DFT results

According to TASK on r²SCAN geometries, heavily As-doped In2O3 (Ia-3) with 3.12% substitution on the In sublattice (9.5×10²⁰ cm⁻³) (periodic array of neutral dopants, site beside 6 O, at the undoped r2SCAN lattice, site symmetry 1, no spin-orbit coupling) (remark: not checked against measurements; another form is close in energy, and other methods may prefer it) has a VBM shift upon doping, with host-core alignment of 0.006 eV, a Bloch character retained by the valence band edge of 91 % and an As character of the VBM of 0.1 %.

According to LAK on r²SCAN geometries, GaSb (space group F-43m) doped with Ge to 1.1×10²¹ cm⁻³ (6.25% substitution of Sb) (periodic array of neutral dopants, at the undoped r2SCAN+rVV10 lattice, no spin-orbit coupling) (remark: not checked against measurements) has a VBM shift upon doping, with host-core alignment of 0.108 eV, a Bloch character retained by the valence band edge of 99 %, a Ge character of the VBM of 4.1 %, a shift of the conduction band minimum on doping, referenced to the host atomic cores of 0.037 eV, a fraction of spectral weight preserved at the conduction band edge of 99 % and a Ge character of the CBM of 3.0 %.

At the TASK on r²SCAN geometries level, InN (P63mc) with C on 6.25% of the In sites (2.0×10²¹ cm⁻³) (periodic array of neutral dopants, at the undoped r2SCAN lattice, site symmetry m, no spin-orbit coupling) (remark: not checked against measurements; the host is distorted throughout the cell) shows a VBM shift upon doping, with host-core alignment of -0.006 eV, a Bloch character retained by the valence band edge of 58 %, a C character of the VBM of 0.2 %, a shift of the conduction band minimum on doping, referenced to the host atomic cores of -0.151 eV, a fraction of spectral weight preserved at the conduction band edge of 82 % and a C character of the CBM of 1.1 %.

At the DFT (r2SCAN) level, Ti-substituted rutile GeO2 (P42/mnm) ([Ti] = 2.2×10²¹ cm⁻³, 6.25% of Ge sites) (periodic array of neutral dopants, at the undoped r2SCAN lattice, no spin-orbit coupling) (remark: not checked against measurements) shows a VBM shift upon doping, with host-core alignment of -0.006 eV, a Bloch character retained by the valence band edge of 100 %, a Ti character of the VBM of 0.1 %, a shift of the conduction band minimum on doping, referenced to the host atomic cores of 0.292 eV, a fraction of spectral weight preserved at the conduction band edge of 84 % and a Ti character of the CBM of 6.0 %.

According to DFT (r2SCAN), cubic BN (F-43m) with Si on 3.12% of the B sites (2.7×10²¹ cm⁻³) (periodic array of neutral dopants, at the undoped r2SCAN lattice, no spin-orbit coupling) (remark: not checked against measurements) has a VBM shift upon doping, with host-core alignment of -0.106 eV, a Bloch character retained by the valence band edge of 99 %, a Si character of the VBM of 0.6 %, a shift of the conduction band minimum on doping, referenced to the host atomic cores of -0.288 eV, a fraction of spectral weight preserved at the conduction band edge of 98 % and a Si character of the CBM of 9.1 %.

At the HSE06 on r²SCAN geometries level, 4H-SiC (P63mc) with Pb on 1.56% of the Si sites (7.6×10²⁰ cm⁻³) (periodic array of neutral dopants, site beside 4 C (hexagonal), at the undoped r2SCAN lattice, site symmetry 3m, no spin-orbit coupling) (remark: not checked against measurements; another form is close in energy, and other methods may prefer it) shows a VBM shift upon doping, with host-core alignment of 0.028 eV, a Bloch character retained by the valence band edge of 90 %, a Pb character of the VBM of 2.8 %, a shift of the conduction band minimum on doping, referenced to the host atomic cores of 0.011 eV, a fraction of spectral weight preserved at the conduction band edge of 91 % and a Pb character of the CBM of 1.0 %.

According to TASK on r²SCAN+rVV10 geometries, 2H-MoTe2 (P63/mmc) with Nb on 4.17% of the Mo sites (5.4×10²⁰ cm⁻³) (bulk layered crystal, periodic array of neutral dopants, at the undoped r2SCAN+rVV10 lattice, no spin-orbit coupling) (remark: not checked against measurements) has a VBM shift upon doping, with host-core alignment of 0.052 eV, a Bloch character retained by the valence band edge of 97 %, a Nb character of the VBM of 3.3 %, a shift of the conduction band minimum on doping, referenced to the host atomic cores of 0.024 eV, a fraction of spectral weight preserved at the conduction band edge of 98 % and a Nb character of the CBM of 0.8 %.

At the LAK on r²SCAN+rVV10 geometries level, O-doped 2H-WSe2 (P63/mmc) with 2.08% of Se sites substituted (6.7×10²⁰ cm⁻³) (bulk layered crystal, periodic array of neutral dopants, at the undoped r2SCAN+rVV10 lattice, no spin-orbit coupling) (remark: not checked against measurements) shows a VBM shift upon doping, with host-core alignment of 0.039 eV, a Bloch character retained by the valence band edge of 97 %, an O character of the VBM of 1.2 %, a shift of the conduction band minimum on doping, referenced to the host atomic cores of 0.038 eV, a fraction of spectral weight preserved at the conduction band edge of 96 % and an O character of the CBM of 0.3 %.